SnSi2 (P3m1); PBE; V/N 25.3 Å³ per atom
GeSiO4 (Pmn21), (100) surface, 5.6 Å film; HSE06@PBE; calculated E_gap 4.75 eV